PBEsol+U predicts that tetragonal TiHfN$_{2}$O (I4mm, no. 107) has a calculated min. direct gap of 1.758 eV. PET-OMAD-S (machine-learned potential) gives cubic Y$_{3}$MgN (Pm$\bar{3}$m, no. 221) ((001) biaxial strain, ε = +3%) a V/N of 23.1 Å³/atom.